DFT results

Compound  Case  Theory  Remark  Energy of the final state relative to the neutral passivated site alone and a hole at the valence edge of 4H-SiC [eV]
a C dangling bond (backed by three Si) near the interface of SiO2 on the polar faces of 4H-SiC  0.8 Å into the 4H-SiC from interface 2, the C face, (000-1), of 4H-SiC against SiO2, total charge +1, reaction: C-H → bare C + H on a nearby anion  hybrid DFT (HSE06)  one path at one site in one model; the products have a lower arrangement; this method missed its lab check  1.68